First-principles data

- a-Ga-Zn-O (cation ratio Ga:Zn = 5:1), Zn atom (bonded to 4 O; to 3 O without the defect; 2.44 Å from the defect) at an O vacancy holding two H (charge +2; as one H on metal and a hydroxyl; the missing O was bonded to 3 Ga; nearest metals Ga at 1.8 Å, Ga at 1.8 Å, Ga at 2.5 Å, Ga at 3.3 Å and Ga at 3.4 Å): LAK on r2SCAN geometries (remark: such values missed their lab check; a learned potential made the glass) ⁶⁷Zn quadrupole coupling C_Q (eQV_zz/h) 31.0 MHz
- F-covered AlN(0001) (3 F per 4 topmost Al), surface Al atom (bonded to F and 3 N; 1.7 Å below the adsorbate-free surface's top heavy atom; one of 5 alike) beside intact adsorbed SiH2Cl2, θ = 1.00 nm⁻²: r2SCAN ΔSCF on r2SCAN+rVV10 geometries (remark: its lab check passed, but had no case like this; the slab has an unscreened polarization field; the slab's own field lowers the top's lines by roughly 0.55 eV against the substrate's; at best metastable, as a reacted form is lower; a bond of the surface opens) Al 2p3/2 binding energy shift relative to the substrate peak -0.37 eV, initial-state Al 2p3/2 chemical shift referenced to the substrate signal -0.80 eV